Simulation summary

* Ta2CuPdAl2 (C2/m): HSE calculated energy gap 0.0 eV
* HP3-silicon disulfide: HSE calculated energy gap 4.2 eV
* Pd4Zr3As4 (I-42m, #121): HSE calculated energy gap 0.8 eV
* Ga2IClBr4 (P1, #1): GW (G0W0 from PBE) calculated energy gap 3.6 eV